Computed values

elementary step HCOOH* → HCOO* + H* on O-covered Ru(10-15) with 8.9 preadsorbed O atoms per nm², cell cross-section 1.35 nm^2 by r2SCAN+rVV10//rev-vdW-DF2 (remark: the same calculation in rev-vdW-DF2 missed its lab check on clean surfaces' barriers; the layer rearranges into a higher form than its reference, and a lower one may exist; the search may have missed a lower arrangement of the layer) => activation barrier from the adsorbed reactant 1.01 eV, reverse activation barrier from the separately adsorbed products 1.34 eV, energy of the transition state less that on the clean surface, both relative to the gas 0.82 eV
the reaction Rh(EtCp)(chd)* → Rh(chd)* + (EtCp)* on Rh(100), chd: 1,3-cyclohexadiene by rev-vdW-DF2 (remark: this method missed its lab check; the path may rise further; only an estimate, as no saddle converged) => activation barrier from the adsorbed reactant 0.17 eV, energy of the transition state relative to the gas-phase reactant -1.69 eV
reaction Ir(cod)(Cp)* → Ir(Cp)* + cod* on Ir(111) precovered with 5.6 NH per nm², 1.61 nm² cell, cod: 1,5-cyclooctadiene by RPBE//rev-vdW-DF2 (remark: the layer has a lower arrangement that the search missed; the search may have missed a lower arrangement of the layer; DFT didn't follow the whole path; the reactant is unbound in this method, so this means little) => activation barrier from the adsorbed reactant 2.10 eV
reaction MoH2Cp2* → MoH2(cyclo[CCHCHCHCH])(Cp)* + H* on Mo(110) precovered with 4.6 H per nm², cell cross-section 1.75 nm^2 by r2SCAN+rVV10//rev-vdW-DF2 (remark: the same calculation in rev-vdW-DF2 missed its lab check on clean surfaces' barriers; an adsorbate's ring lies on the surface, and has nearly left its metal) => activation barrier from the adsorbed reactant 0.93 eV